r2SCAN run on ScRu2Si2 in Pbcm, No. 57, non-spin-polarized finished: ΔHf = -0.85 eV atom⁻¹
r2SCAN run on Cu3Cd4Ga in I4/mcm, No. 140 finished: ΔHf = 0.05 eV atom⁻¹
r2SCAN run on MgNi2As in Fm-3m, No. 225 finished: ΔHf = -0.17 eV atom⁻¹
optB86b-vdW run on Hg3(BF4)F in P1, No. 1 finished: ΔHf = -1.88 eV atom⁻¹
r2SCAN run on InGe7 in P-43m, No. 215 finished: ΔHf = 0.10 eV atom⁻¹
r2SCAN run on NaCu3O2 in Ibam, No. 72 finished: ΔHf = -0.77 eV atom⁻¹
r2SCAN run on Nb2BAs in P6_3/mmc, No. 194 finished: ΔHf = -0.80 eV atom⁻¹
HSE06 run on LiCrF4 in Cmmm finished: ΔHf = -3.06 eV atom⁻¹
rev-vdW-DF2 run on Cs2CuInCl6 in R3m, No. 160 finished: ΔHf = -1.54 eV atom⁻¹
r2SCAN run on Li3NiIr3Si in R-3m finished: ΔHf = -0.24 eV atom⁻¹
HSE06+D3 run on LuTeCl in Pmmn finished: ΔHf = -1.93 eV atom⁻¹
r2SCAN run on MgHgO2 in R-3m, No. 166 finished: ΔHf = -1.69 eV atom⁻¹
r²SCAN+rVV10 run on PbSb2Te4 in R-3m, No. 166 finished: ΔHf = -0.24 eV atom⁻¹
r²SCAN+rVV10 run on Pb2OSe in P4/nmm finished: ΔHf = -0.88 eV atom⁻¹
r2SCAN run on NaMnZnGe2 in P4/nmm, No. 129 finished: ΔHf = -0.10 eV atom⁻¹
r2SCAN run on W3ReB4 in Imm2, No. 44 finished: ΔHf = -0.29 eV atom⁻¹
r2SCAN run on BiAuO2 in C2/c, No. 15 finished: ΔHf = -0.77 eV atom⁻¹
r2SCAN run on Ti3Mo2Si3C in P6_3/mcm, No. 193 finished: ΔHf = -0.76 eV atom⁻¹
r2SCAN run on Li2RhIr in P-6m2, No. 187 finished: ΔHf = -0.21 eV atom⁻¹
r2SCAN run on Cs3NaTiO4 in P2_13, No. 198 finished: ΔHf = -2.15 eV atom⁻¹
r2SCAN run on Cs2TlIrBr6 in Fm-3m finished: ΔHf = -1.20 eV atom⁻¹
r2SCAN run on Ru2TiSi in Fm-3m, No. 225 finished: ΔHf = -0.97 eV atom⁻¹
r2SCAN run on PaB2 in P6/mmm, No. 191 finished: ΔHf = -0.70 eV atom⁻¹
r²SCAN+rVV10 run on PdBi2 in P-3m1, No. 164 finished: ΔHf = -0.15 eV atom⁻¹
r²SCAN+rVV10 run on Rb2RhCl4F in P4/mmm, No. 123 finished: ΔHf = -1.79 eV atom⁻¹
r2SCAN run on Ba2SnSi2O8 in P4bm, No. 100 finished: ΔHf = -2.87 eV atom⁻¹
r²SCAN+rVV10 run on RbCu2VS4 in Ama2 finished: ΔHf = -0.98 eV atom⁻¹
r2SCAN run on NaLi2BN2 in I4mm, No. 107 finished: ΔHf = -0.86 eV atom⁻¹
PBEsol run on Hg2GeSe in P-3m1 finished: ΔHf = -0.10 eV atom⁻¹
r2SCAN run on CaY2Zn4Ge2 in P-3m1 finished: ΔHf = -0.58 eV atom⁻¹
r2SCAN run on Pb2GaNbO6 in R3m, No. 160 finished: ΔHf = -2.05 eV atom⁻¹
r²SCAN+rVV10 run on Ca2MgN2 in Cmc2_1, No. 36 finished: ΔHf = -0.96 eV atom⁻¹